Simulation summary

## dissociation of adsorbed Al(CH3)F2 into adsorbed AlF2 and CH3 on the Al-terminated NiAl(100) surface
rev-vdW-DF2 results
remark: this method missed its lab check
activation barrier from the adsorbed reactant: 0.58 eV
energy of the transition state relative to the gas-phase reactant: -1.94 eV

## gaseous CH2ClBr, name: bromochloromethane
binary-encounter-Bethe (BEB) theory on G0W0 levels//ωB97X-D3(BJ) results
remark: not checked against measurements
total electron-impact ionization cross section at 100 eV: 9.84 Å²
total electron-impact ionization cross section at 200 eV: 7.51 Å²
total electron-impact ionization cross section at 500 eV: 4.26 Å²
total electron-impact ionization cross section at 1000 eV: 2.55 Å²

## a Ga dangling bond (backed by three N) near the interface of Al2O3 on Al0.25Ga0.75N(0001), 0.9 Å into the Al0.25Ga0.75N from interface 1, the Ga face, (0001), of Al0.25Ga0.75N against Al2O3, total charge 0, reaction: among the atoms of Ga-F + H2O, a step that breaks Ga-F, O-Al, Al-F and O-H and forms O-H, Al-O and Al-F
RPBE results
remark: one path at one site in one model; the reactants have a lower arrangement; not checked against measurements
energy of the initial state relative to the neutral passivated site alone and H2O in the gas: 1.30 eV

## gaseous Ti(SiH3)(OMe)3, name: trimethoxo(silyl)titanium
binary-encounter-Bethe (BEB) theory on G0W0 levels//ωB97X-D3(BJ) results
remark: not checked against measurements
total electron-impact ionization cross section at 10 eV: 0.272 Å²
total electron-impact ionization cross section at 12 eV: 1.16 Å²
total electron-impact ionization cross section at 15 eV: 3.66 Å²
total electron-impact ionization cross section at 20 eV: 8.73 Å²
total electron-impact ionization cross section at 30 eV: 16.0 Å²
total electron-impact ionization cross section at 50 eV: 21.9 Å²